Calculated properties

We ran r2SCAN+U on cubic Rb2NiF6 (rubidium nickel fluoride) [Fm-3m, #225] (for T = 300 K) and found that its lattice thermal conductivity is 1.4 W/(m K), its isotopically pure lattice thermal conductivity is 1.4 W/(m K), its lattice thermal conductivity in 100 nm grains is 1.3 W/(m K), its lattice thermal diffusivity is 0.67 mm²/s, its isochoric heat capacity is 2.10 MJ/(m³ K) and its heat capacity weighted anharmonic linewidth percent of frequency is 5.7.

When NiSi [Pmmn] (at 600 K) is calculated with r2SCAN (remark: metallic, and in good metals electrons carry most of the heat; by r2SCAN, their part is 76 W/(m K) at 300 K; the lattice part leaves out scattering by electrons, so may be too high), the lattice thermal conductivity (a) is 5.8 W/(m K), the lattice thermal conductivity (b) is 6.4 W/(m K) and the lattice thermal conductivity (c) is 8.4 W/(m K).